First-principles data

| Formula | Space group | Functional | Largest screened d-shell local moment in the paramagnetic phase [μ_B] | max. instantaneous d moment [μ_B] |
|---|---|---|---|---|
| VAuAl | Cmcm | PBEsol+DMFT | 2.620 | 3.000 |